K₂O₄Os [Amm2, #38] / hybrid DFT (HSE06) / calculated band-gap energy 2.5 eV
IrLa₂O₆ [P2₁/c, #14] / hybrid DFT (HSE06) / calculated band-gap energy 2.0 eV